{"compound": "neutral complex [Zr(C₄H₅NO₄)(OH)₂(H₂O)₂] in water", "system": "distorted pentagonal bipyramidal, singlet, ligand bound by 1 amine N and 2 carboxyl O; ligand, in any protonation state: L-aspartate", "method": "ωB97M-V/SMD//B3LYP-D4 with no outer waters", "Wiberg bond order, Zr–carboxyl O (minimum)": 0.46, "WBI_max for Zr–O(carboxyl)": 0.49, "Wiberg bond order between zirconium and the ligand's amine nitrogen": 0.35, "minimum Zr–OH Wiberg bond order": 0.81, "maximum Zr–OH Wiberg bond index": 0.88, "Zr–Ow Wiberg bond index (min)": 0.28}